Within RPBE on rescaled r2SCAN geometries, an additional B atom in a-Ti$_{60}$Ni$_{40}$ (in one cell, at the most stable site, with nearby atoms Ni 1.97, Ni 2.08, Ni 2.13, Ti 2.25, Ti 2.30, Ti 2.31, Ti 2.36, Ti 2.43 Å away, without zero-point energy) (remark: not checked against measurements; a learned potential made the glass) is found to have an E$_{sol}$ per atom at the most stable site, α-rhombohedral B reference of -0.99 eV.
an additional F atom in a-Ta$_{50}$Si$_{20}$N$_{30}$ (one simulated sample, most stable site, local environment of Ta at 2.14, 2.17 and 2.20 Å, neglecting zero-point motion) was studied in PBEsol on rescaled r2SCAN geometries (remark: not checked against measurements; the glass itself settled at a site, which makes this unsure; a most stable site has a host atom moved to another place, and a lower one may have been missed; a learned potential made the glass), where its solution energy E$_{sol}$ at the lowest-energy site (per atom, referenced to F$_{2}$ gas) equals -3.06 eV.
an additional S atom in a-Ti$_{37}$Al$_{27}$C$_{36}$ (in one cell, at the most stable site, with nearby atoms Al 2.32, Ti 2.34, Ti 2.40, Ti 2.52, Ti 2.59 Å away, without zero-point energy) was studied in r2SCAN meta-GGA (remark: not checked against measurements; a site's energy may be too low, if the glass itself settled; a cell of the glass isn't fully settled; a most stable site has a host atom moved to another place, and a lower one may have been missed; a learned potential made the glass), where its solution energy E$_{sol}$ at the lowest-energy site (per atom, referenced to triplet S$_{2}$ gas) equals -2.65 eV.
Within PBEsol on rescaled r2SCAN geometries, an extra C atom in amorphous Ta50C25N25 (in one cell, at the most stable site, with nearby atoms Ta 2.21, Ta 2.22, Ta 2.30, Ta 2.30, Ta 2.31, Ta 2.35 Å away, without zero-point energy) (remark: not checked against measurements; a learned potential made the glass) is found to have a heat of solution per atom at the most favorable site, relative to diamond of -0.49 eV.